First-principles data

- Br3 Ni1 Rb1 [P6₃/mmc, No. 194]: r²SCAN (remark: not the ground state) net spin moment 0.40 μB per atom
- (100)-oriented Hf1 N4 Sc5 surface [C2/m, No. 12], 13.4 Å slab: r²SCAN specific surface energy 1.21 J m-2
- CaSn2O3 [Pnma]: rVV10 volume 18.8 Å^3/atom
- Hf1 S3 [P2₁/m, No. 11], Sb_S (site 3 of 3), 1 in every 24 substituted: r2SCAN+D3(BJ) unit-cell edge length a 5.168 Å, b-axis length 3.592 Å, cell parameter along the c axis 9.047 Å, mean distance between the dopant and its 4 nearest neighbours 2.870 Å, atomic volume change ΔΩ/Ω_0 2.185 %